Task: estimate the r²SCAN molecular dynamics result for the recoil ejection of NH3 from the surface of rearranged form of amorphous Si3N4 with NH2 and NH, then modified (added HF: 5.2 per nm²) (kick along the outward normal to the group NH3 as a whole, which has no covalent bonds to the surface and whose N lies 2.21 Å below the highest atom, 1.16 nm² cell at 0 K, one trajectory after a recoil of 0.5899 eV) (remark: may be off, as the trajectory didn't conserve energy well; a learned potential made the glass).
Answer: instantaneous restoring force experienced by the NH₃ moiety at time 181.3 fs 0.04 eV/Å and instantaneous restoring force experienced by the NH₃ moiety at time 214.3 fs 0.00 eV/Å

Q: What does DD-RSH-CAM give for interstitial B in luzonite Ga3AlAs4 (P-43m) (an ordered alloy) (remark: the guest may have taken a host atom's site)?
A: The closest boron–arsenic distance, charge state +3 is 2.12 Å.

Task: estimate the HSE06-D3(BJ)//r²SCAN+rVV10 with a CCSD(T) cluster correction result for the etch step (*Ge)SiH2(OH) + HCl(g) → *GeH + SiH2Cl(OH)(g) (HCl breaking the last Si-Ge back bond) on Ge(111), with one H on each top Ge atom (1.25 nm² cell) (remark: r2SCAN+rVV10 missed its lab check on barriers).
Answer: activation energy Ea with respect to the adsorbed reactant state 1.62 eV, barrier height relative to the separated reactants 1.33 eV and reverse barrier from the adsorbed products 2.17 eV

Q: What does HSE06 give for the Mg(Ge) defect in α-quartz GeO₂ (charge +2, spin 2, about C1 symmetry, nucleus: Mg with 5 O at 2.00 to 2.24 Å, part of the defect, 3.42 Å from the atom with the most spin) (remark: a lower, rearranged state exists; the ground state is unsure; the isotropic part lacks core polarization)?
A: The A_iso(²⁵Mg) is 2.25 MHz and the ²⁵Mg axial hyperfine parameter b (A∥ = a + 2b) is 0.05 MHz.

Q: What does TASK on r²SCAN+rVV10 geometries give for a ferroelectric Pca2_1 Hf₀.₅Zr₀.₅O₂(001) film sandwiched between Mo(110) electrodes under short-circuit conditions (8 cation planes thick, ordered alloy, bcc Mo strained to fit the film, abrupt single-domain model, polarization counted from cubic fluorite, with W in place of the metal of the electrode's first plane at its top interface, at the bottom electrode) (remark: the same calculation in r2SCAN+rVV10 missed its lab check; includes any change in the interface's bonding)?
A: The n-type Schottky barrier for P away from the electrode relative to P toward it is -0.02 eV.

Task: estimate the DD-RSH-CAM result for Cd on Nb's site in B-Nb2O5 (C2/c).
Answer: E(+1/+2) - E_VBM 1.86 eV, E_CBM - E(+1/+2) 2.96 eV, E(0/+1) - E_VBM 2.11 eV, E_CBM - E(0/+1) 2.71 eV, E(−2/0) - E_VBM 2.15 eV and E_CBM - E(−2/0) 2.67 eV

Task: estimate the r²SCAN on HSE06 geometries result for the Ru(Si) defect in 3C-CSi (3C polytype, charge +1, spin 1/2, about D2d symmetry, nucleus: Ru with 4 C at 1.96 Å, part of the defect and with the most spin) (remark: transition-metal guests' couplings missed their lab check; the orbital term is left out, and may be large).
Answer: ¹⁰¹Ru Fermi-contact hyperfine parameter 40.5 MHz and dipolar hyperfine coupling T of ruthenium-101 (A∥ = a_iso + 2T) -24.9 MHz

Task: estimate the r²SCAN result for an O atom (bonded to 1 In and 2 Ga; 2.72 Å from the defect) at an O vacancy with one H 2.5 Å away (charge -1; as H on metal; the missing O was bonded to 3 In; the metals nearest to the vacant site are In at 1.6 Å, In at 1.9 Å, In at 2.2 Å, Ga at 3.2 Å and In at 3.5 Å) in amorphous indium gallium oxide with an atomic In:Ga ratio of 1:1 (remark: not checked against measurements; a learned potential made the glass; metals trap two of the electrons, and in HSE06 such forms are almost never as stable as charge +1; without the cell's charged background, about 0.2 eV higher per unit of positive charge; with the core hole its sign may differ).
Answer: initial-state O 1s core-level shift (CLS) from the mean O binding energy in the defect-free film 0.48 eV and initial-state oxygen 1s core-electron binding energy minus that of the same atom without the defect 0.10 eV

Task: estimate the rev-vdW-DF2 result for the reaction cyclo[C(CH3)(CHC(CH3)(O))OSi]* → SiOC(CH3)(CHC(CH3)(O))* on Rh(100) (remark: not checked against measurements).
Answer: ΔE_rxn (species adsorbed separately) 0.51 eV

Q: What does HSE06 give for a regular Si-Si bond with added 2 H near the interface of SiO2 on relaxed Si0.5Ge0.5(001) (0.7 Å into the Si0.5Ge0.5 from interface 2) (remark: one site in one model)?
A: The M_tot (spin) for charge state 0 is 0.00 μB.

Task: estimate the PBEsol ΔSCF on r²SCAN+rVV10 geometries result for a surface O atom (bonded to 2 Ga, and to Si of the adsorbate; level with the adsorbate-free surface's top heavy atom) beside reacted SiH2I2 (split into SiH2 (on O) and 2 × I (on Ga)) on bare β-Ga2O3(010) (coverage 0.73 per nm²) (remark: its lab check passed, but had no case like this; the surface is metastable, as it has a lower form; other products may be lower).
Answer: O 1s BE (vs. E_vac of the adsorbate-free surface, one-point calibration to experiment) 537.84 eV and XPS chemical shift of O 1s from the substrate component 1.42 eV

Task: estimate the LC-ωPBE-D3(BJ)/SMD//B3LYP-D4 result for the Si–N scission reaction between F⁻ and a water-solvated silicon nitride cluster (Si(NH₂)₃-NH₂) (2 further explicit waters, etchant at 1 mol/L, associative path) (remark: this method missed its lab check).
Answer: complexation free energy at 25 °C (reactant complex minus separated reactants) 30.3 kJ mol⁻¹, activation free energy from the separated reactants to the first transition state (Si–F bond formation) at 25 °C 74.3 kJ mol⁻¹, free-energy difference at 25 °C (first intermediate, an adduct, minus separated reactants) 52.6 kJ mol⁻¹, TS2 free energy referenced to the free reactants (H-transfer step, T = 25 °C) 50.9 kJ mol⁻¹, ΔG(separated reactants → adduct Int2) at 25 °C 42.1 kJ mol⁻¹ and TS3 free energy vs. free reactants (Si-N bond rupture, 25 °C) 72.5 kJ mol⁻¹

Q: What does r²SCAN+rVV10 give for a Si atom (in C6H18N3Si; bonded to 3 N, and to 2 Pd of the surface) of reacted SiH(NMe2)3 (split into C6H18N3Si (on Pd) and H (on Pd)) on bare Pd(111) (coverage 0.95 per nm²) (remark: other products may be lower)?
A: The d_min(Si–N) is 1.73 Å, the longest Si–N bond length is 1.82 Å, the closest Si–Pd contact distance to the surface is 2.31 Å, the maximum Si–Pd bond distance to the substrate is 2.61 Å and the vertical distance above the highest heavy atom of the adsorbate-free surface is 2.1 Å.

Q: What does HSE06 on r²SCAN+rVV10 geometries give for a SnS₂ monolayer on a polar single-layer CuBiP₂S₆ substrate (√3×√3 on 1×1 cells, rotated by 30°, the polar layer strained to fit, the polar layer's dipole towards SnS2, which lies on its side with the Cu) (remark: not checked against measurements)?
A: The calculated energy band gap is 1.55 eV.

Q: What does ωB97M-V/SMD//B3LYP-D4 give for the first transition state in the aqueous cleavage of the Si-C bond of SiF3-C2H5 (a cluster model of a low-k film, as made or after a plasma) by HF (3 further explicit waters, etchant at 1 mol/L, associative path; at this point: Si-F forms and H transfer)?
A: The Wiberg bond index of the Si–C bond to the leaving group is 0.82, the central Si atomic charge (IAO) is 1.97 e, the IAO charge on the leaving C is -0.74 e and the WBI of the forming Si–F bond is 0.17.

Q: What does r²SCAN give for the 14 O atoms (those within 4 Å of the defect) at an O vacancy holding one H (charge -1; as H on metal; the missing O was bonded to 1 In, 1 Ga and 2 Zn; nearest metals Zn at 1.8 Å, Zn at 1.9 Å, Ga at 2.1 Å, In at 2.4 Å and In at 3.4 Å) in amorphous In-Ga-Zn oxide (In:Ga:Zn = 2:3:1) (remark: not checked against measurements; a learned potential made the glass; metals trap two of the electrons, and in HSE06 such forms are almost never as stable as charge +1; without the cell's charged background, about 0.2 eV higher per unit of positive charge)?
A: The average initial-state O 1s BE shift vs. the same atoms in the defect-free cell is -0.16 eV.

Q: What does ωB97M-V/C-PCM//B3LYP-D4 give for the breaking of the silicon–silicon bond in Si(OH)₃-Si(GeH₃)₃ (a molecular model of SiGe) by the HF₂⁻ ion in water (3 further explicit waters, etchant at 1 mol/L, associative path) (remark: this method missed its lab check; the vibrations don't confirm a saddle)?
A: The Gibbs free energy of TS2 (Si–Si bond cleavage) relative to the separated reactants at 25 °C is 29.7 kJ mol⁻¹.

Q: What does RPBE on rescaled r²SCAN geometries give for the Sᵢ defect in NTi₂ (P4₂/mnm, tetragonal) (S takes a site of N and pushes that atom out, under 1 bar of S2, if no compound forms) (remark: not checked against measurements; the lowest interstitial has a host atom off its site, which may take a high barrier to reach; in the undisturbed crystal it would dissolve less, bind to vacancies more strongly and perhaps move faster)?
A: The common logarithm of the equilibrium S-to-host atom ratio in solid solution at 400 °C is -3.0 and the common logarithm of the equilibrium S-to-host atom ratio in solid solution at 800 °C is -3.7.

Q: What does r²SCAN + Landauer transport give for H at the Σ3 (112)[1-10] symmetric tilt grain boundary (coherent twin) in bcc W (interstitial, 2.71 solute atoms per nm²) (remark: this method missed its lab check on pure metals' clean boundaries; may not be converged)?
A: The added area-specific resistance vs. the undoped boundary is -0.008 fΩ m², the resistance-area product is 0.987 fΩ m², the mean reflection coefficient for electrons is 45.3 % and the ballistic Landauer conductance per unit area is 0.4584 ×10¹⁵ S/m².

Task: estimate the ωB97M-V//r²SCAN+rVV10 result for the ligand transfer O* + COCl2 → O-COCl* + Cl*, which hands Cl to a top Al atom (originally bonded to 3 O) on bare amorphous Al2O3 (1.11 nm² cell) (remark: not checked against measurements; a higher saddle may lie on the way; one patch of a glass that a learned potential made; the ligand ends on another atom; the saddle covers only a later part of the step; the saddle covers only part of the step).
Answer: reverse activation barrier, Ea,rev 1.32 eV

Q: What does PBEsol on r²SCAN geometries give for vacancy-mediated migration of Zn in NiSi₂ (Fm-3m, cubic) (on Si's site, paired with a vacancy of Si, rich limits set by the pure elements or spontaneous vacancies, ignoring other compounds) (remark: the same calculation in r2SCAN missed its lab check; an upper bound; diffusion in real samples may be far faster)?
A: The activation energy of diffusion with equilibrium vacancies, Ni-rich is 1.49 eV and the activation energy of diffusion with equilibrium vacancies, Si-rich is 2.17 eV.

Q: What does HSE06-D3(BJ)//r²SCAN+rVV10 give for the reaction Ga(CH3)3(g) → Ga(CH3)2* + CH3* (dissociative adsorption; Ga(CH3)2 goes to the As atom and CH3 to the Ga atom) at two bonded surface atoms (bare Ga and bare As) on clean (110) surface of GaAs (1.35 nm² cell) (remark: not checked against measurements)?
A: The adsorption energy before reaction (negative if bound) is -1.14 eV.

Q: What does r²SCAN+rVV10 give for gadolinium substituting for gallium at the 180-degree domain wall on (21-30) in wurtzite GaN (an IDB* with a kink every 2½ cells, whose step moves those kinks, charge 0, one defect per 87 Å² of wall)?
A: The distance from Gd to its nearest bonded neighbour at the lowest-energy domain-wall site is 2.20 Å, the AIM charge of Gd (Bader partitioning) at its optimal site at the domain wall is 1.91 e, the minimum bond length at Gd in the domain where the defect is lowest in energy is 2.21 Å and the Bader partial charge of the gadolinium atom in its preferred domain is 1.90 e.

Q: What does r²SCAN+rVV10 give for a bilayer of GaSe-type Ga2SeTe (Se-Ga-Ga-Te from the bottom) on SnSe2 sliding from AbC AbbA to AbC BccB stacking (sites lettered from the bottom, anions in capitals, strained to a common lattice) (remark: not checked against measurements)?
A: The in-plane lattice constant is 3.866 Å, the ε_biax(SnSe₂ layer) is 1.31 %, the biaxial strain of the GaSe-type Ga2SeTe (Se-Ga-Ga-Te from the bottom) layer is -1.25 %, the magnitude of the electrostatic potential step across a lone GaSe-type Ga2SeTe layer on this lattice is 0.339 V, the Δ(V_vac,top − V_vac,bottom) is 9.4 mV and the reversible 2D polarisation P⊥ (half the absolute change in perpendicular dipole moment per unit area) is 0.041 pC/m.

Task: estimate the PW6B95-D3(BJ)//ωB97X-D3(BJ) result for the product complex in the Ga(SiCl₃)(CH₃)₂ + SiCl₃CH₃ silylation channel of the gas-phase Ga(CH₃)₃ + Si₂Cl₆ reaction (singlet) (remark: not checked against measurements).
Answer: ΔH_298 with respect to the isolated reactants -91.1 kJ mol⁻¹

Q: What does RPBE//rev-vdW-DF2 give for NO adsorbed on Mo(110) precovered with 1.7 C6H6 per nm² (1.75 nm² cell) (remark: the same calculation in rev-vdW-DF2 missed its lab check on clean surfaces; the clean surface's cell may differ in width)?
A: The E_ads − E_ads(clean surface), positive if weaker is -0.07 eV.

Task: estimate the LAK on r²SCAN geometries result for Na-substituted ZnTe (F-43m, 1.56% Na occupancy on the Zn site, 2.8×10²⁰ cm⁻³) (periodic array of neutral dopants, at the undoped r2SCAN+rVV10 lattice, no spin-orbit coupling) (remark: not checked against measurements).
Answer: distance of the Fermi level below the top of the valence band when as many holes are added to the undoped host's rigid bands 0.102 eV and DOS at the Fermi level in the rigid-band approximation (undoped host, same hole density) 4.2e+21 per eV per cm³

Q: What does ωB97M-V/SMD//B3LYP-D4 give for acidic Si-O hydrolysis of SiF₃-OZr(OH)₃ (Zr silicate cluster) with H₃O⁺(aq) (3 further explicit waters, etchant at 1 mol/L, associative path) (remark: this method missed its lab check; includes the metal's uptake of water; the metal may hold too few waters; forms with a further bridge, which can be much lower, were left out)?
A: The complexation free energy at 25 °C (reactant complex minus separated reactants) is -55.3 kJ mol⁻¹, the Gibbs free energy difference ΔG at 25 °C of transition state 1 (Si-O formation accompanied by H transfer) with respect to the sum of the isolated reactants is -13.8 kJ mol⁻¹, the free-energy difference at 25 °C (first intermediate, an adduct, minus separated reactants) is -45.3 kJ mol⁻¹, the TS2 free energy referenced to the free reactants (H-transfer step, T = 25 °C) is 1.7 kJ mol⁻¹, the ΔG(separated reactants → adduct Int2) at 25 °C is -29.7 kJ mol⁻¹ and the TS3 free energy vs. free reactants (Si-O bond rupture, 25 °C) is -11.6 kJ mol⁻¹.

Task: estimate the r²SCAN on HSE06 geometries result for the Ga(Si)–Liᵢ center in α-quartz O₂Si (P3₂21, trigonal) (charge +1, spin 1/2, about C1 symmetry, nucleus: Ga with 4 O at 1.74 to 1.93 Å and 1 Li at 2.63 Å, part of the defect, 1.93 Å from the atom with the most spin) (remark: HSE06, which gave the structure, may spread the hole too far; the isotropic part lacks core polarization; in a test radical the isotropic part was over 25% off the all-electron value).
Answer: A_iso(⁶⁹Ga) -64.2 MHz and anisotropic part (A∥ − a_iso)/2 of the ⁶⁹Ga hyperfine interaction -1.23 MHz

Task: estimate the harmonic transition-state theory on r²SCAN+rVV10//rev-vdW-DF2 result for the reaction CH3* → CH2* + H* on Al/Ru-terminated RuAl(110) (remark: the same calculation in rev-vdW-DF2 missed its lab check on barriers; the slab's lower magnetic state isn't used).
Answer: lg(k_fwd/s⁻¹) at 200 °C 10.6, lg(k_fwd/s⁻¹) at 300 °C 11.1, lg(k_fwd/s⁻¹) at 400 °C 11.4 and log10(k_rev/s⁻¹) at 300 °C, per site at unit coverages 7.0

Q: What does r²SCAN+rVV10 give for the band of the rock of GeH3 bonded to Si (mixed with the motion of the slab's own bonds; 4 modes per cell) at the reacting site after the step Ge2H6(g) → GeH3* + GeH3* (at two top atoms that face each other across a trough (bare Si and bare Si)) on otherwise H-covered Si(110) (1.3 nm² cell) (remark: the product may have lower forms; less sure, as it couples to atoms that were held)?
A: The harmonic vibrational frequency of the band's lowest mode is 470 cm^-1 and the harmonic wavenumber of the highest mode in the band is 501 cm^-1.

Q: What does DD-PBE0 on HSE06 geometries give for the Sc(Hf)–Si(Hf) center in monoclinic HfO₂ (P2₁/c, monoclinic) (charge -2, spin 1/2, about C1 symmetry, nucleus: Hf with 7 O at 2.03 to 2.25 Å, 3.44 Å from the atom with the most spin)?
A: The Voronoi atomic spin population ρ is 0.010 electrons.